DFT results

Fr2NaAsBr6 in #225, Ti incorporated on the As sublattice, 1 of 4 replaced by rev-vdW-DF2 (remark: doubtful: it includes the strain energy of another functional's geometry) => energy of substitution -3.07 eV
Mg2GaAl3O8 in R3m, N substituting for O (next to 3 Al and 1 Mg), 1 in 32 by DFT (r2SCAN) => energy of substitution 6.20 eV